Simulation summary

Compound; Functional; Remark; Result
Ni₃Co/HfO₂; r²SCAN; a learned potential made the glass; "workfunction of the detached gate metal 4.408 eV; unrelaxed Wad 2.007 J m-2"
crystalline Hf₃Sc/Al₂O₃; r²SCAN; a learned potential made the glass; "workfunction of the detached gate metal 4.109 eV; unrelaxed Wad 4.039 J m-2"
crystalline Ti/HfO₂, interfacial oxygen 7 nm⁻²; r²SCAN; a learned potential made the glass; "workfunction of the detached gate metal 4.371 eV; unrelaxed Wad 3.892 J m-2"
crystalline Nb₃Re/HfO₂; r²SCAN; a learned potential made the glass; "workfunction of the detached gate metal 4.478 eV; unrelaxed Wad 3.132 J m-2"
RhTa/HfSiO₄; r²SCAN; a learned potential made the glass; "workfunction of the detached gate metal 4.150 eV; unrelaxed Wad 1.832 J m-2"
crystalline WC on amorphous HfO2; r²SCAN; a learned potential made the glass; "workfunction of the detached gate metal 4.179 eV; unrelaxed Wad 1.630 J m-2"
Cd₃Hf/ZrO₂; r²SCAN; a learned potential made the glass; "workfunction of the detached gate metal 3.784 eV; unrelaxed Wad 1.341 J m-2"
crystalline NbAlN₂/Al₂O₃, interfacial oxygen 7 nm⁻²; r²SCAN; a learned potential made the glass; workfunction of the detached gate metal 5.583 eV
crystalline W3Ir on amorphous ZrO2 with 4.5 O/nm² between them; r²SCAN; a learned potential made the glass; "workfunction of the detached gate metal 5.952 eV; unrelaxed Wad 4.127 J m-2"
crystalline NbZrN₂/ZrO₂, interfacial oxygen 2 nm⁻²; r²SCAN; a learned potential made the glass; "workfunction of the detached gate metal 4.641 eV; unrelaxed Wad 3.861 J m-2"
crystalline Ta₃Ni/HfO₂, interfacial oxygen 4.5 nm⁻²; r²SCAN; a learned potential made the glass; "workfunction of the detached gate metal 4.780 eV; unrelaxed Wad 3.302 J m-2"
crystalline W₃AlN₄/Al₂O₃, interfacial oxygen 7 nm⁻²; r²SCAN; a learned potential made the glass; workfunction of the detached gate metal 5.795 eV
crystalline PtRu/HfO₂, interfacial oxygen 7 nm⁻²; r²SCAN; a learned potential made the glass; "workfunction of the detached gate metal 6.393 eV; unrelaxed Wad 1.824 J m-2"
largely disordered AlZn/HfO₂, interfacial oxygen 4.5 nm⁻²; r²SCAN; a learned potential made the glass; workfunction of the detached gate metal 4.814 eV
crystalline VWC₂/HfO₂, interfacial oxygen 7 nm⁻²; r²SCAN; a learned potential made the glass; workfunction of the detached gate metal 5.732 eV
largely disordered Y₃Ir/Al₂O₃; r²SCAN; a learned potential made the glass; "workfunction of the detached gate metal 2.926 eV; unrelaxed Wad 3.588 J m-2"
crystalline TiC/HfSiO₄, interfacial oxygen 7 nm⁻²; r²SCAN; a learned potential made the glass; workfunction of the detached gate metal 4.864 eV
crystalline Nb3TiC4 on amorphous Al2O3 with 4.5 O/nm² between them; r²SCAN; a learned potential made the glass; workfunction of the detached gate metal 4.966 eV
largely disordered Mg₃Nb/ZrO₂, interfacial oxygen 7 nm⁻²; r²SCAN; a learned potential made the glass; workfunction of the detached gate metal 3.707 eV
crystalline Ir₃Cu/HfSiO₄, interfacial oxygen 7 nm⁻²; r²SCAN; a learned potential made the glass; "workfunction of the detached gate metal 6.126 eV; unrelaxed Wad 0.773 J m-2"
largely disordered HfPt on amorphous HfO2 with 2 O/nm² between them; r²SCAN; a learned potential made the glass; "workfunction of the detached gate metal 3.787 eV; unrelaxed Wad 4.146 J m-2"
largely disordered La₃Ti/HfO₂; r²SCAN; a learned potential made the glass; "workfunction of the detached gate metal 2.771 eV; unrelaxed Wad 3.900 J m-2"
MgRu/ZrO₂; r²SCAN; a learned potential made the glass; "workfunction of the detached gate metal 3.337 eV; unrelaxed Wad 2.128 J m-2"
TlV on amorphous HfO2; r²SCAN; a learned potential made the glass; "workfunction of the detached gate metal 3.692 eV; unrelaxed Wad 0.576 J m-2"